First-principles data

| Compound | Symmetry | Case | Method | Remark | Result |
|---|---|---|---|---|---|
| tantalum disulfide | Pa-3, no. 205 | - | HISS+SOC | - | density of states within about 0.4 eV of the Fermi level 0.591 states/eV per atom |
| Sn13C | I-4m2, no. 119 | - | r²SCAN | - | density of states within about 0.4 eV of the Fermi level 0.181 states/eV per atom |
| Mg2FeTaN4 | P2/m, no. 10 | - | r²SCAN | not the ground state | density of states within about 0.4 eV of the Fermi level 0.402 states/eV per atom; largest spin moment on one atom 2.917 μB |
| La2SbTe | Fd-3m, no. 227 | - | GGA-PBEsol | - | density of states within about 0.4 eV of the Fermi level 0.462 states/eV per atom |
| FeBiO4 | I41/a, no. 88 | at 6 GPa | r2SCAN-L | - | density of states within about 0.4 eV of the Fermi level 0.264 states/eV per atom; spin polarisation near the Fermi level 63.64 %; largest spin moment on one atom 2.589 μB |
| W4Nb3ReSn4 | Amm2 | - | r2SCAN+rVV10 | - | density of states within about 0.4 eV of the Fermi level 0.512 states/eV per atom |
| In2Al4N3As3 | P3m1 | +3% shear strain between [0001] and [1-100] | rMS-RPBEl | - | density of states within about 0.4 eV of the Fermi level 0.081 states/eV per atom |
| In2Al4N5P | P3m1 | - | r2SCAN+D4 | - | density of states within about 0.4 eV of the Fermi level 0.043 states/eV per atom |
| HfPt4Se7Te3 | P3m1, no. 156 | - | r2SCAN+rVV10 | - | density of states within about 0.4 eV of the Fermi level 0.262 states/eV per atom |
| Sr8AuN4 | R-3m | - | optPBE-vdW | - | density of states within about 0.4 eV of the Fermi level 0.271 states/eV per atom |
| TaTiNb16 | C2/m, no. 12 | - | mBEEF | - | density of states within about 0.4 eV of the Fermi level 1.431 states/eV per atom |
| Ir3Co | Imm2, no. 44 | spins parallel | OFR2 | - | density of states within about 0.4 eV of the Fermi level 1.058 states/eV per atom; spin polarisation near the Fermi level -5.41 %; largest spin moment on one atom 1.931 μB |